Simulation summary

We ran PBE0@PBE on a two-dimensional structure of MoTe4W (biaxially strained in plane by -1%) and found that its electron affinity (EA) is 2.93 eV.